pristine m-ZrO2(001), ordered monolayer of the carboxylic acid C11H5F17O2 (R-COOH → RCOO* + H*, R = 1H,1H,2H,2H-perfluorodecyl, H* on a surface anion); BEEF-vdW on rev-vdW-DF2 geometries (remark: not checked against measurements; the surface may rebuild to a lower form; a small difference, which magnifies errors; at one density or more, includes a rearrangement of the surface); energy change per molecule added on taking the packing density from 1.86 to 2.48 per nm² (negative if energy is released): -2.6 eV; energy change per molecule added on taking the packing density from 2.48 to 3.73 per nm² (negative if energy is released): -2.0 eV
clean rutile SnO2 (110) surface, ordered monolayer of the phosphonic acid C8H19O3P (R-PO(OH)2 → RPO3H* + H*, R = octyl, H* on a surface anion); r²SCAN+rVV10 on rev-vdW-DF2 geometries (remark: not checked against measurements; sensitive to the slab's thickness; a small difference, which magnifies errors; at one density or more, not every molecule is bonded to the surface; at one density or more, a proton has passed between the heads, so the equation gives their average form); energy change per molecule added on taking the packing density from 3.11 to 4.66 per nm² (negative if energy is released): -1.8 eV
bare rutile TiO2(110), ordered monolayer of the sulfonic acid C6H6O3S (R-SO3H → RSO3* + H*, R = phenyl, H* on a surface anion); optB88-vdW on rev-vdW-DF2 geometries (remark: not checked against measurements; sensitive to the slab's thickness; a small difference, which magnifies errors; at one density or more, not every molecule is bonded to the surface; at one density or more, protons moved, so the layer isn't quite the equation's product); energy change per molecule added on taking the packing density from 3.49 to 5.23 per nm² (negative if energy is released): -1.0 eV